Within HSE06 on r2SCAN geometries, a Ga atom (bonded to 4 O; 3.26 Å from the defect) at interstitial H (charge -1; as H on metal; nearest metals Zn at 1.7 Å, In at 1.9 Å, Zn at 3.2 Å, Ga at 3.3 Å and Ga at 3.3 Å) in amorphous indium gallium zinc oxide with an atomic ratio of In:Ga:Zn = 1:1:2 (remark: such values missed their lab check; a learned potential made the glass; usually not the lowest form at this charge; the sign means little, as η is near 1) is found to have a C_Q(⁷¹Ga) of 14.6 MHz.
The reaction Si-N + NH3 → Si-NH2 + H-N of one molecule with one Si-N bond in non-crystalline Si₃N₄ (final state of the reaction at one typical site: 1.84 Å bond, attacked Si with 4 N neighbors, leaving N with 3 Si neighbors, angles to the bond 102° and 118°) was studied in r2SCAN+rVV10 (remark: a learned potential made the glass; other bonds change too), where its Si–N distance (attacked atom to leaving atom) equals 3.38 Å, its Si–N distance (attacked atom to the molecule's N) equals 1.75 Å, its r(N_mol···H_transferred) equals 2.39 Å and its N(leaving)–H(transferred) distance equals 1.04 Å.
Within RPA on r2SCAN's orbitals, a-SiOₓ with x = 1.5 and one extra Na atom (total charge +1, sample mean over the set of cells) (remark: not checked against measurements; the glass is a bond-switching model; from 1 of 2 cells) is found to have a change from r2SCAN in the barrier to migrate 10 Å from the lowest site of -0.03 eV.
The etch step (*O)3Si(CH3) + H2O(g) → (*O)2Si(CH3)(OH) + *OH (H2O breaking the Si-O back bond) on a-SiO₂ surface at a coverage of 4.1 Si-CH₃ nm⁻² (Si center with bond distances of 1.61, 1.64 and 1.66 Å to O and 1.84 Å to C before reaction, 1.66 Å bond cleaved, 1.45 nm² simulation cell) was studied in r2SCAN+rVV10 (remark: this method missed its lab check on barriers; may include the release of crowding strain; one patch of a glass that a learned potential made; one site of one small amorphous model), where its activation energy Ea with respect to the adsorbed reactant state equals 1.55 eV, its relative TS energy (separated reactants = 0) equals 1.14 eV and its backward barrier equals 2.25 eV.
F in an interstitial position next to a substitutional vanadium impurity at the Si site in 4H-SiC in P6₃mc (4H, q = +1, Cs symmetry) was studied in RPBE at r2SCAN's lattice (remark: further local modes may be missing), where its length of the defect's F-C bond equals 1.467 Å.
Within ωB97X-D3(BJ), gaseous SiOBr2⁻ (doublet, anion of: dibromooxosilicon) is found to have a vibrational wavenumber in the harmonic approximation (mode 1 out of 6, lowest first) of 99 1/cm, a vibrational wavenumber in the harmonic approximation (mode 2 out of 6, lowest first) of 186 1/cm, a vibrational wavenumber in the harmonic approximation (mode 3 out of 6, lowest first) of 231 1/cm, a vibrational wavenumber in the harmonic approximation (mode 4 out of 6, lowest first) of 354 1/cm, a vibrational wavenumber in the harmonic approximation (mode 5 out of 6, lowest first) of 375 1/cm and a vibrational wavenumber in the harmonic approximation (mode 6 out of 6, lowest first) of 1149 1/cm.
Within ωB97X-D3(BJ), the gas-phase ligand exchange Ti(N(CH3)2)4 + Si2H6 → TiH(N(CH3)2)3 + CH3N(CH3)SiH2SiH3 is found to have a length of the reacting Ti–N bond in the first reactant of 1.90 Å, a BO_Mayer(Ti–N) of the reacting bond in reactant 1 of 0.96, a Hirshfeld atomic charge on titanium in reactant 1 of 0.51 e, a bond distance d(Si–H) (reactant 2, reacting bond) of 1.49 Å, a Si-H Mayer BO (reacting bond, reactant 2) of 0.95 and a Si Hirshfeld charge (reaction site, second reactant) of 0.2 e.
Within r2SCAN-D4/SMD//B3LYP-D4, the aqueous cleavage of the Si-Ge bond of Si(OSiH3)(GeH3)2-GeH3 (a cluster model of SiGe under its native oxide) by OH⁻ (3 further explicit waters, etchant at 1 mol/L, associative path) (remark: this method missed its lab check; rough, as its top isn't a saddle; ωB97M-V's barriers for Ge and SiGe are far above those from measured etch rates) is found to have a ΔG‡(25 °C, largest rise from reactants or any earlier minimum) of 34.0 kJ mol⁻¹ and a log₁₀(k_TST/s⁻¹) per bond (25 °C, [etchant] = 1 M) of 6.8.
Within a mean-field microkinetic model on r2SCAN+rVV10//rev-vdW-DF2 (worse than guessing on published processes), thermal AB-cycle ALD of RhAl (A = Rh(CH₂CHCH₂)(CO)₂, B = Al(CH₃)₃) on Al/Rh-terminated RhAl(110) (doses: 10 Pa for 2 s then 100 Pa for 10 s, with 5 s purges) (remark: this model missed its lab check; the model has no sink for the precursor's carbon, so any that stays limits growth; no growth of RhAl, with solid C favoured; that may be false, as this functional puts deposition too far uphill; the co-reactant alone keeps depositing its own metal; not yet steady) is found to have a net Al deposition per ALD cycle at 400 °C of 0.14 atoms/nm² and a net Rh deposition per ALD cycle at 400 °C of 0.051 atoms/nm².
the gas-phase ligand exchange ScCl3 + SiH(CH3)3 → ScHCl2 + SiCl(CH3)3 was studied in PW6B95-D3(BJ)//ωB97X-D3(BJ) (remark: not checked against measurements), where its heat of reaction ΔH at 298 K equals 108.5 kJ mol⁻¹.
N₂ adsorbed on the clean Rh(111) surface (adsorbed without dissociation, 1.01/nm²) was studied in r2SCAN+rVV10, where its slab deformation energy equals 0.13 eV, its adsorbate strain energy (distortion/interaction analysis) equals 0.02 eV, its interaction energy of the deformed adsorbate and surface equals -0.90 eV, its E_ads,nl (nonlocal dispersion part of the adsorption energy) equals -0.15 eV, its change in zero-point energy upon adsorption equals 0.06 eV and its highest harmonic wavenumber of the adsorbate equals 2233 1/cm.
Within HISS, H interstitial in low-density amorphous InGaZnO₄ (5.53 g/cm³) (168-atom supercell, sample 3) (remark: a learned potential made the glass; the activation energy is too high, to judge by measurements; the highest saddle's energy is only estimated) is found to have an Em (long-range, from the deepest site), q = +1 of 1.58 eV.
Within r2SCAN+rVV10, antipolar orthorhombic (Pbca) HfO2 with Y on 12.5% of the cation sites, Ce on 6.25% of the cation sites and compensating vacancies on 3.12% of the O sites (stress-free, one quasi-random Hf26Y4Ce2O62 cell) is found to have a smallest pseudocubic lattice constant of 5.094 Å, a middle pseudocubic lattice parameter of 5.118 Å and a longest edge of the pseudocubic cell of 5.224 Å.
Within rev-vdW-DF2, the elementary step CCCCC* + * → CCCC* + C* on Ir(211) is found to have a carbon–carbon distance in the transition structure (bond being broken) of 2.01 Å, an abs(ν_imag) at the TS, rigid slab of 403 1/cm, a net Bader charge on the adsorbate in the activated complex of -1.04 e and a zero-point vibrational energy correction to the forward reaction barrier of -0.05 eV.
The reaction H(surface) + HF(g) → F(surface) + H2(g) on H-terminated Si(110) (one H per top Si atom) with 4.8 H per nm² replaced by F (in-plane supercell area: 1.25 nm2) was studied in rev-vdW-DF2//r2SCAN+rVV10 (remark: r2SCAN+rVV10 missed its lab check on metals), where its average reaction energy from zero to this coverage equals -0.97 eV and its average reaction energy from 2.4 per nm² to this coverage equals -0.96 eV.
an O vacancy holding one H in amorphous In-Ga oxide (In:Ga = 2:1) (site average) was studied in HISS (remark: a learned potential made the glass; not checked against measurements; leaves out levels buried in the valence band, so may be too shallow; some of its traps are shallow in r2SCAN, and may ionise in a larger cell), where its occupied Kohn–Sham defect level relative to the CBM, q = -1 equals -1.17 eV.
an Cd atom inserted into amorphous Al₂O₃ (charge state +1, EF at midgap, averaged over the lowest-energy site of each cell) was studied in HSE06 on r2SCAN geometries (remark: not checked against measurements; a learned potential made the glass), where its solution energy with a gas-phase Cd atom as reference equals 1.03 eV.
A C atom (bonded to 3 H and N; one of 2 alike) of intact adsorbed SiMe3(NMe2) on clean (-111)-oriented monoclinic ZrO₂ surface (adsorbed at an areal density of 0.75/nm²) was studied in PBEsol ΔSCF on r2SCAN+rVV10 geometries (remark: its lab check passed, but had no case like this), where its C 1s core-electron binding energy (CEBE) from the adsorbate-free substrate's vacuum level on a scale anchored to one measured line equals 290.64 eV.
Within BEEF-vdW on rev-vdW-DF2 geometries, an ordered monolayer of the carboxylic acid C7H6O2 (R-COOH → RCOO* + ½ H2, R = phenyl) on bare Co(0001) (3.81 molecules per nm², 2 per cell) (remark: this kind of calculation missed its lab check; such changes were mostly too negative) is found to have a work-function modification Δϕ due to the coating of -1.42 eV.
Ta grown pseudomorphically on monolayer MoS₂ (1 ML) was studied in r2SCAN+rVV10, where its work function equals 4.74 eV, its minimum first-layer–substrate S distance equals 2.38 Å, its atoms-in-molecules (AIM) charge per atom of the first layer equals 0.78 e, its absolute Hirshfeld spin moment per atom of the top layer equals 0.00 Bohr magnetons and its d-band center (εd) of the topmost layer relative to EF equals 0.62 eV.
H trapped at a vacancy of Au in AuAl2 in Fm-3m (H next to 4 Al, including the vacancy's formation, H taken from H2 gas, removed Au referred to the pure element) was studied in r2SCAN+rVV10 on rescaled r2SCAN geometries (remark: not checked against measurements), where its solution energy E_sol excluding zero-point energy equals 3.14 eV and its energy of dissolution (r2SCAN ZPVE included) equals 3.09 eV.
Within HSE06 + Boltzmann transport with a constant mean free path, orthorhombic BaNi₂P₄ (r2SCAN-optimized geometry with lattice parameters a < b < c) (remark: the same calculation in r2SCAN missed its lab check) is found to have a 295 K Hall concentration (unsigned, from the mean Hall coefficient) of 0.969 ×10²² cm⁻³ and a μH(295 K) per nm of mean free path of 2.31 cm2/V·s.
gaseous NHtBu (name: tert-butylaminyl radical) was studied in ωB97M-V//ωB97X-D3(BJ), where its energy change of the anion on relaxation from the neutral geometry equals -0.10 eV.
Within r2SCAN-D4//ωB97X-D3(BJ), the gas-phase dissociation B(SMe)3 → B(SMe)2 + SMe (remark: not checked against measurements) is found to have a bond dissociation energy D_0 of 3.97 eV.